CsInVCl6 (P312), (11-20) surface, thickness t = 6.5 Å / DFT-LDA (remark: not the ground state; doubtful: it includes the strain energy of another functional's geometry) / surface formation energy: 0.31 J m⁻²
Pd2Au5Ag2 (C2/m), (001) surface, 8.1 Å film / GGA-PBEsol / surface formation energy: 1.35 J m⁻²
Mg3HfTi2N6 (C2/m), (010) surface, thickness t = 4.6 Å / PET-OMAD-S+D3(BJ) (machine-learned potential) / surface formation energy: 3.53 J m⁻²
FrRb2Br3 (P-3m1), (10-10) surface, thickness t = 12.8 Å / r²SCAN / surface formation energy: 0.31 J m⁻²
PtPd (P-6m2), (11-20) surface, thickness t = 4.1 Å / r2SCAN+SOC (remark: doubtful: it includes the strain energy of another functional's geometry) / surface formation energy: 1.98 J m⁻²
SrCaZn2Si2 (P-3m1), (11-20) surface, thickness t = 4.2 Å / PET-OMat-S (machine-learned potential) / surface formation energy: 0.84 J m⁻²
Ag3In (I4/mmm), (100) surface, thickness t = 8.3 Å / PET-MAD-S 1.6 (machine-learned potential) / surface formation energy: 0.90 J m⁻²
NbPtAu (Cmcm), (001) surface, thickness t = 11.6 Å / PET-MAD-S 1.6 (machine-learned potential) / surface formation energy: 1.97 J m⁻²